Computed values

The (0001) surface of MnCo5 (space group P-62m) (slab: large) was studied in learned potential, on a structure that it relaxed and DFT didn't, where its E_ads(O) from an ML potential on its own relaxed geometry without DFT relaxation equals -0.488 eV.

Within learned potential, on a structure that it relaxed and DFT didn't, a (001)-oriented surface of tetragonal manganese distannide (space group I4/mcm) (slab: large) is found to have an E_ads(O) from an ML potential on its own relaxed geometry without DFT relaxation of 0.287 eV.

Within learned potential, on a structure that it relaxed and DFT didn't, a (110)-oriented surface of cubic Fe11Si5 (space group Pm-3m) (slab: large) is found to have an E_ads(O) from an ML potential on its own relaxed geometry without DFT relaxation of -0.737 eV.

The (105) surface of Mn2Pd3 (space group I4/mmm) (slab: large) was studied in learned potential, on a structure that it relaxed and DFT didn't, where its E_ads(O) from an ML potential on its own relaxed geometry without DFT relaxation equals 0.02 eV.